Computed values

Ga₃Al₂SbAs₄ (R3m, #160) was studied in GFN1-xTB (tight binding), where its volume equals 24.0 Å³/atom.